1. Cs<sub>2</sub>CdI<sub>2</sub>Cl<sub>2</sub> (I4/mmm, no. 139): r2SCAN+rVV10 net moment 0.00 μB per atom
2. CsBa2Ta3O10 (P4/mmm): HSE06 net moment 0.00 μB per atom
3. dilithium nickel tetrafluoride (Li<sub>2</sub>NiF<sub>4</sub>) (Cmmm, no. 65): r2SCAN+U (remark: the magnetic order is undecided) net moment 0.00 μB per atom
4. Ce<sub>5</sub>Ru<sub>3</sub>Al<sub>2</sub> (I2<sub>1</sub>3, no. 199): r2SCAN net moment 0.41 μB per atom
5. LiPt2Al (I4/mmm): r2SCAN net moment 0.00 μB per atom
6. Cs<sub>2</sub>Ag<sub>2</sub>TiS<sub>4</sub> (P4<sub>2</sub>/mcm, no. 132): r2SCAN+rVV10 net moment 0.00 μB per atom
7. In2Te3 (Pmmn): r2SCAN+rVV10 net moment 0.00 μB per atom
8. copper germanium telluride (Cu<sub>2</sub>GeTe<sub>3</sub>) (Imm2, no. 44): rev-vdW-DF2 net moment 0.00 μB per atom
9. Sr3Ga2TiO8 (Pca21): r2SCAN net moment 0.00 μB per atom
10. NaBeP (P6<sub>3</sub>/mmc, no. 194): r2SCAN net moment 0.00 μB per atom
11. Ti<sub>2</sub>AlSi<sub>3</sub> (Amm2, no. 38): r2SCAN net moment 0.00 μB per atom
12. tin(II) selenide (SnSe) (I4mm, no. 107): r2SCAN+rVV10 net moment 0.00 μB per atom
13. Rb<sub>2</sub>Pb<sub>2</sub>O<sub>3</sub> (R-3m, no. 166): HSE06 net moment 0.00 μB per atom
14. CuAuSn2 (P-3m1): r2SCAN net moment 0.00 μB per atom
15. Tc<sub>2</sub>C (P-31m, no. 162): r2SCAN net moment 0.00 μB per atom
16. BiF3 (P63cm): rev-vdW-DF2 net moment 0.00 μB per atom
17. LiPt<sub>2</sub>Cu (Imma, no. 74): r2SCAN net moment 0.00 μB per atom
18. SiAsBr (P2<sub>1</sub>/m, no. 11): rev-vdW-DF2 net moment 0.00 μB per atom
19. ordered ZnTe<sub>0.5</sub>S<sub>0.5</sub> (I-42d, no. 122): r2SCAN net moment 0.00 μB per atom
20. La<sub>2</sub>ThO<sub>4</sub>Se (P4/mmm, no. 123): r2SCAN net moment 0.00 μB per atom
21. KCdSb (P63/mmc): r2SCAN net moment 0.00 μB per atom
22. KPd<sub>3</sub>Bi<sub>2</sub> (P6/mmm, no. 191): r2SCAN net moment 0.00 μB per atom
23. NiCr<sub>2</sub>Se<sub>4</sub> (C2/m, no. 12): r2SCAN net moment 0.00 μB per atom
24. Ag2ZnTeI2 (Imm2): r2SCAN+rVV10 net moment 0.00 μB per atom